DFT results

## Mo-site S at the symmetric tilt grain boundary with (114) boundary plane and [1-10] tilt axis in C11b MoSi2, solute concentration at the boundary of 1 atom/0.81 nm²
r2SCAN results
remark: not checked against measurements; the solute relaxes over 1 Å off that site
minimum segregation energy over all sites, relative to a substitutional site in bulk MoSi2 (negative if bound): -2.36 eV

## substitutional Sb on Si sites at the MoSi2(110)/TiN(111) interface (tetragonal MoSi2, Ti-terminated TiN), substituting at the Si site of greatest compression, areal density one solute per 0.71 nm², 4:9 cell matching, rotation angle 0.1°, TiN in-plane strains of 0.9% and 0.6%
r2SCAN results
remark: not checked against measurements; an idealized interface, with no sites tried inside the TiN
solute segregation energy, referenced to a substitutional site in bulk MoSi2 (negative values favour segregation): 0.17 eV

## Sb substituting for Si at the coincidence interface of tetragonal MoSi2(110) with Si-terminated 3C-SiC(111), substituting for Si 1.0 Å from the interface plane, one solute atom per 0.71 nm², matched at 4:9 surface cells, rotated by 0.1°, SiC strained by -2% and -2.3%
r2SCAN results
remark: not checked against measurements; an idealized interface, with no sites tried inside the SiC
solute segregation energy, referenced to a substitutional site in bulk MoSi2 (negative values favour segregation): -1.11 eV